Within N12-SX, a (1 0 0)-oriented AlCsH2 surface (Cmcm) (8.9 Å thick) is found to have an ionization energy of 2.4 eV.
Within r2SCAN, the (11-20) surface of KNbO3 (R-3) (10.9 Å film) is found to have an ionization energy of 6.8 eV.
The (010) surface of Ga2Si2O7 (P21/c) (14.1 Å film) was studied in PBEsol, where its ionization energy equals 7.8 eV.
Within r2SCAN, a (1 0 0)-oriented HgLiFrSe2 surface (I-4m2) (6.6 Å thick) is found to have an ionization energy of 4.5 eV.
Within HSE06, a (1 0 0)-oriented HgAg2SiSe4 surface (I-42m) (11.7 Å thick) is found to have an ionization energy of 6.4 eV.
A (100) surface slab of InTlSe (~11 Å thick, indexed on the ordered crystal's axes, outermost Tl replaced by K) was studied in PBEsol, where its ionization energy equals 2.3 eV.
The (100) surface of In2GaAlTe4 (C2) (17.6 Å film) was studied in HSE06, where its ionization energy equals 5.2 eV.
Within LDA, a (1 0 0)-oriented MgCs2Cl4 surface (I4/mmm) (7.6 Å thick) is found to have an ionization energy of 5.7 eV.
Within HSE06, a (0 1 0)-oriented Tl5LaTe4 surface (C2/m) (9.2 Å thick) is found to have an ionization energy of 4.7 eV.
Within PBEsol, a (1 1 0)-oriented AgLa3O6 surface (P2/m) (6.4 Å thick) is found to have an ionization energy of 5.4 eV.
Within r2SCAN+SOC, a (0 1 0)-oriented ZrRb2Cl4Br2 surface (C2/m) (10.9 Å thick) is found to have an ionization energy of 7.2 eV.
Within HSE06, a (1 0 1)-oriented In2FeS4 surface (I-42m) (4.9 Å thick) is found to have an ionization energy of 6.3 eV.
a (1 0 0)-oriented AgTeI surface (C2/m) (10.9 Å thick) was studied in LDA, where its ionization energy equals 5.5 eV.
A (001) surface slab of Sn2CaTe3 (~13 Å thick ({110} of the parent cubic lattice)) was studied in LDA, where its ionization energy equals 5.0 eV.
Within r2SCAN+SOC, a (1 1 0)-oriented BaGeP2 surface (I-42d) (15.2 Å thick) is found to have an ionization energy of 4.0 eV.
Within PBEsol, P substituting for C in a sheet of CoC4N2H4Cl2 (1 in 8) (remark: doubtful) is found to have an ionization energy of 4.5 eV.